Calculated properties

[DFT-r2SCAN] NdP5 (P21/m): electron mass 11° off the [101] direction = 0.34 m_0, electron mass 7° off the [10−1] direction = 0.48 m_0, electron effective mass along [010] = 1.0 m_0
[r2SCAN+rVV10] NpSrK2Se4 (P2/m): electron effective mass along [010] = 3.1 m_0, electron mass 9° off the a-axis = 45 m_0
[r2SCAN+U] RbCr(C2O4)2·2H2O (C2/m): electron effective mass along [010] = 6.0 m_0, electron effective mass along [100] = 15 m_0, electron effective mass along c = 23 m_0
[r2SCAN+rVV10] CuBaAsSe3 (P21/m): electron effective mass along [010] = 0.13 m_0, electron mass 8° off the a-axis = 0.51 m_0, effective mass of electrons at an angle of 8° to the normal of the ab plane = 5.5 m_0
[DFT-r2SCAN] AcSiBO5 (P3121): conduction-band effective mass parallel to the ab plane = 0.45 m_0, electron effective mass along c = 0.43 m_0
[r2SCAN+rVV10] Ba4Si2Te5Se3 (P1): electron effective mass along a direction 3° from [001] = 0.37 m_0, electron effective mass along [100] = 0.69 m_0, effective mass of electrons (3° from the normal to the a–c plane) = 7.6 m_0
[r2SCAN+rVV10] ordered Cs0.4Li0.6Br (C2/m): electron effective mass along [010] = 0.36 m_0, electron mass 5° off the a-axis = 0.38 m_0, effective mass of electrons at an angle of 5° to the normal of the ab plane = 0.41 m_0
[r2SCAN+rVV10] HgCr2O7 (P32): conduction-band effective mass parallel to the ab plane = 9.9 m_0, electron effective mass along c = 2.1 m_0
[DFT-r2SCAN] BaZnSnF6 (P3): conduction-band effective mass parallel to the ab plane = 0.73 m_0, electron effective mass along c = 1.2 m_0
[r2SCAN+U+rVV10] MnTl5Cl8 (Cmmm): electron effective mass along [010] = 17 m_0, electron effective mass along [100] = 27 m_0
[r2SCAN+rVV10] YbCaCs2Sb2 (P-4m2): conduction-band effective mass parallel to the ab plane = 0.33 m_0, electron effective mass along c = 0.78 m_0
[r2SCAN+rVV10] ordered In0.25Al0.75Te (P63mc): conduction-band effective mass parallel to the ab plane = 0.33 m_0, electron effective mass along c = 0.79 m_0